Simulation summary

In5Sb4As in R3m, -1.5% uniaxial strain along [0001] by GGA-PBEsol => lattice constant a 4.570 Å, lattice constant c 54.90 Å, density 5.699 g/cm³, mean distance to the nearest neighbour 2.758 Å, shortest distance from As to its first shell of neighbours 2.629 Å, longest distance from As to its first shell of neighbours 2.731 Å